Crystal; Symmetry; Theory; Formation energy per atom [eV atom⁻¹]; lab value
ScZnIn intermetallic; P-62m, no. 189; DFT (r2SCAN); -0.4; -
Ba1 K1 La1 O6 W1; F-43m, no. 216; hybrid DFT (HSE06); -2.7; -
B1 CeAs; -; DFT (r2SCAN); -1.8; formation enthalpy -68.9 kcal/mol (NaCl structure)
Lu3InS6 (lutetium indium sulfide); Cmc2_1, no. 36; r2SCAN+rVV10; -1.9; -